Crystal; Symmetry; System; Method; Result
Ge4SnTe5; R-3m; -; PET-MAD-S 1.6 (machine-learned potential); K_0 46 GPa
NiAs-type titanium monoarsenide; P63/mmc; -; optB88-vdW; average volume per atom 17.8 Å^3/atom
Ag2HgSiSe4; I-42m; +6.75% shear deformation between [110] and [001]; HISS; calculated bandgap 1.28 eV
CuPb2As3; Cc; -; r2SCAN; average volume per atom 27.5 Å^3/atom